First-principles data

Compound; Space group; Functional; Result; experiment
tetragonal TaAs; I41md, tetragonal; r²SCAN; "mean CLTE (100 K) 3.6 10⁻⁶/K; mean CLTE (200 K) 5.5 10⁻⁶/K; mean CLTE (300 K) 6.0 10⁻⁶/K; mean CLTE (400 K) 6.2 10⁻⁶/K; mean CLTE (500 K) 6.4 10⁻⁶/K; mean CLTE (700 K) 6.5 10⁻⁶/K"; -
tetragonal Ni3Pt; I4/mmm, tetragonal; r²SCAN; "mean CLTE (100 K) 6.9 10⁻⁶/K; mean CLTE (200 K) 10.2 10⁻⁶/K; mean CLTE (300 K) 11.2 10⁻⁶/K; mean CLTE (400 K) 11.5 10⁻⁶/K; mean CLTE (500 K) 11.7 10⁻⁶/K; mean CLTE (700 K) 12.0 10⁻⁶/K"; -
hexagonal Fe3GaGe2; P6/mmm, hexagonal; r²SCAN; "mean CLTE (1000 K) 12.6 10⁻⁶/K; mean CLTE (1300 K) 12.8 10⁻⁶/K"; -
hexagonal LiBC; P63/mmc, hexagonal; r²SCAN; "mean CLTE (100 K) 2.1 10⁻⁶/K; mean CLTE (200 K) 6.7 10⁻⁶/K; mean CLTE (300 K) 9.4 10⁻⁶/K; mean CLTE (400 K) 11.0 10⁻⁶/K; mean CLTE (500 K) 12.0 10⁻⁶/K; mean CLTE (700 K) 13.1 10⁻⁶/K"; -
rhombohedral ordered ZnTe0.25Se0.75; R3m, rhombohedral; r²SCAN+rVV10; "mean CLTE (100 K) 3.9 10⁻⁶/K; mean CLTE (200 K) 6.8 10⁻⁶/K; mean CLTE (300 K) 7.6 10⁻⁶/K; mean CLTE (400 K) 7.9 10⁻⁶/K; mean CLTE (500 K) 8.0 10⁻⁶/K; mean CLTE (700 K) 8.1 10⁻⁶/K"; -
cubic Co2MnAl; Fm-3m, cubic; r²SCAN; "mean CLTE (1000 K) 13.2 10⁻⁶/K; mean CLTE (1300 K) 13.8 10⁻⁶/K"; -
rhombohedral Sc2GeSe; R-3m, rhombohedral; r²SCAN; "mean CLTE (100 K) 7.2 10⁻⁶/K; mean CLTE (200 K) 10.8 10⁻⁶/K; mean CLTE (300 K) 11.8 10⁻⁶/K; mean CLTE (400 K) 12.1 10⁻⁶/K; mean CLTE (500 K) 12.3 10⁻⁶/K; mean CLTE (700 K) 12.4 10⁻⁶/K"; -
tetragonal Ta5Ga3; I4/mcm, tetragonal; r²SCAN; "mean CLTE (1000 K) 7.9 10⁻⁶/K; mean CLTE (1300 K) 8.0 10⁻⁶/K"; -
Ni3Si; Pm-3m; r²SCAN; "mean CLTE (100 K) 5.7 10⁻⁶/K; mean CLTE (200 K) 9.8 10⁻⁶/K; mean CLTE (300 K) 11.1 10⁻⁶/K; mean CLTE (400 K) 11.7 10⁻⁶/K; mean CLTE (500 K) 11.9 10⁻⁶/K; mean CLTE (700 K) 12.2 10⁻⁶/K"; linear thermal expansion coefficient 9 10⁻⁶/K (300 K)
tetragonal ordered CdTe0.2S0.8; I-4m2, tetragonal; r²SCAN+rVV10; "mean CLTE (1000 K) 3.7 10⁻⁶/K; mean CLTE (1300 K) 3.7 10⁻⁶/K"; -
alpha-Zn2V2O7; C2/c; r²SCAN; "mean CLTE (100 K) -1.2 10⁻⁶/K; mean CLTE (200 K) 0.4 10⁻⁶/K; mean CLTE (300 K) 1.5 10⁻⁶/K; mean CLTE (400 K) 2.1 10⁻⁶/K; mean CLTE (500 K) 2.5 10⁻⁶/K; mean CLTE (700 K) 2.9 10⁻⁶/K"; -
tetragonal Ag2CuSbS4; I-42m, tetragonal; r²SCAN; "mean CLTE (1000 K) 9.2 10⁻⁶/K; mean CLTE (1300 K) 9.3 10⁻⁶/K"; -